DFT results

| compound | symmetry | case | method | remark | result |
|---|---|---|---|---|---|
| ScTlTe3 | Cmc21 | on the lattice of ScInTe3 | r2SCAN+D3(BJ) | - | lowest optical phonon at the zone centre (negative if imaginary) 21.60 cm⁻¹ |
| BaMoF6 | R-3 | - | PET-OMat-S (machine-learned potential) | doubtful | lowest optical phonon at the zone centre (negative if imaginary) 36.68 cm⁻¹ |
| Al₇P₂As₃Sb₂ | R3m | - | r²SCAN | - | lowest optical phonon at the zone centre (negative if imaginary) 38.47 cm⁻¹ |
| Ti₂Mn₂Ru | R3̄m | - | MACE-MPA-0 (machine-learned potential) | doubtful: it relaxed to a cell whose proportions differ from the given one's by over 8% | lowest optical phonon at the zone centre (negative if imaginary) 113.8 cm⁻¹ |
| CsTlPb₂Cl₆ | R3 | - | HSE06 | - | lowest optical phonon at the zone centre (negative if imaginary) 31.04 cm⁻¹ |
| ordered Ta₀.₅Nb₀.₅Mo₃ | P4/mmm | (100) in-plane biaxial strain of +2% | PBEsol | - | lowest optical phonon at the zone centre (negative if imaginary) 121.6 cm⁻¹ |
| MnAs₂ | Pnnm | - | PET-OMat-S (machine-learned potential) | - | lowest optical phonon at the zone centre (negative if imaginary) 89.72 cm⁻¹ |
| MgTiPtZn | F4̄3m | - | HSE12s | - | lowest optical phonon at the zone centre (negative if imaginary) 98.46 cm⁻¹ |
| CoCN₂ | P6₃/mmc | (0001) in-plane biaxial strain of -2% | HSE06 | - | lowest optical phonon at the zone centre (negative if imaginary) 81.80 cm⁻¹ |
| LiTaIrAl | F4̄3m | +4.5% equibiaxial strain in (001), other strain components zero | r²SCAN | - | lowest optical phonon at the zone centre (negative if imaginary) 133.4 cm⁻¹; mean electronic relative permittivity 19.26; long-wavelength refractive index (mean over directions) 4.388 |
| Cu₂Al₃ | P3̄m1 | ε = +2% along [112̄0], all other strain components zero | PBEsol | - | lowest optical phonon at the zone centre (negative if imaginary) 111.0 cm⁻¹ |
| Zr₂TaNbGe₂ | Immm | +3% equibiaxial strain in (001), other strain components zero | HSE06 | - | lowest optical phonon at the zone centre (negative if imaginary) 111.5 cm⁻¹ |
| Rb₂AuH₅ | I4mm | (001) in-plane biaxial strain of +2.4% | PET-MAD-S 1.6+D3(BJ) (machine-learned potential) | - | lowest optical phonon at the zone centre (negative if imaginary) 72.85 cm⁻¹ |
| delta-Ni₂Al₃ | P3̄m1 | - | r²SCAN | - | lowest optical phonon at the zone centre (negative if imaginary) 208.3 cm⁻¹ |
| SrZnAsI | R-3m | - | PET-OMat-S+D3(BJ) (machine-learned potential) | - | lowest optical phonon at the zone centre (negative if imaginary) 28.07 cm⁻¹ |
| MoMn₂Al | Fm3̄m | - | PBEsol | - | lowest optical phonon at the zone centre (negative if imaginary) 195.6 cm⁻¹ |
| InAsS | P21/m | +2.4% uniaxial strain along [100], other dimensions held | r²SCAN | - | lowest optical phonon at the zone centre (negative if imaginary) 35.61 cm⁻¹ |
| Co2RhNi3Mg6 | Immm | -2% biaxial strain in the (001) plane | PBEsol | - | lowest optical phonon at the zone centre (negative if imaginary) 78.14 cm⁻¹ |
| V₆Zn₂C | I4/mmm | - | PET-OMat-S (machine-learned potential) | - | lowest optical phonon at the zone centre (negative if imaginary) 74.32 cm⁻¹ |
| Ba₂Cu | P3̄m1 | - | PET-OMAD-S (machine-learned potential) | - | lowest optical phonon at the zone centre (negative if imaginary) 33.35 cm⁻¹ |
| ScZrBi | P4/nmm | - | HSEsol | - | lowest optical phonon at the zone centre (negative if imaginary) 68.28 cm⁻¹ |
| TaMoRu₃Ir₃ | P6̄m2 | - | PBEsol | - | lowest optical phonon at the zone centre (negative if imaginary) 116.2 cm⁻¹; resistivity from phonons at 300 K (in the basal plane) 20.79 μΩ cm; resistivity from phonons at 300 K (along c) 18.81 μΩ cm; electron-phonon coupling constant λ 0.397; electrons' mean free path at 300 K 6.388 nm |
| Fe₂PtPd | Cmmm | - | EAM (force field) | - | lowest optical phonon at the zone centre (negative if imaginary) 52.00 cm⁻¹ |
| HfIrPtAu | Pmmm | - | PBEsol | - | lowest optical phonon at the zone centre (negative if imaginary) 107.3 cm⁻¹ |
| SrHg₂Si₂ | I4/mmm | - | r²SCAN | - | lowest optical phonon at the zone centre (negative if imaginary) -39.33 cm⁻¹ |
| BaNiGe | P4/nmm | - | PBEsol | - | lowest optical phonon at the zone centre (negative if imaginary) 49.27 cm⁻¹; resistivity from phonons at 300 K (in the basal plane) 35.55 μΩ cm; resistivity from phonons at 300 K (along c) 136.7 μΩ cm; electron-phonon coupling constant λ 0.422; electrons' mean free path at 300 K 4.578 nm |
| CaCuF₄ | P2₁/c | - | PBEsol | - | lowest optical phonon at the zone centre (negative if imaginary) 47.46 cm⁻¹ |
| SrCa₂F₆ | P3̄1m | - | PBEsol | - | lowest optical phonon at the zone centre (negative if imaginary) 75.01 cm⁻¹ |
| LiScC | F4̄3m | - | PBEsol | - | lowest optical phonon at the zone centre (negative if imaginary) 461.2 cm⁻¹; mean lattice thermal conductivity at 300 K 46.66 W/(m K); mean lattice thermal conductivity at 300 K with a single isotope of each element 47.63 W/(m K); birefringence (extraordinary less ordinary index) 0.000 |
| Mg₂Cd₂SSe₃ | P3m1 | - | r²SCAN | - | lowest optical phonon at the zone centre (negative if imaginary) 31.51 cm⁻¹ |
| Ti₃Zn₂Sn | P4/mmm | - | HSEsol | - | lowest optical phonon at the zone centre (negative if imaginary) 87.91 cm⁻¹ |
| Pd₂Cl₅F₃ | Cm | (001) in-plane biaxial strain of -1.2% | r²SCAN | - | lowest optical phonon at the zone centre (negative if imaginary) 64.65 cm⁻¹ |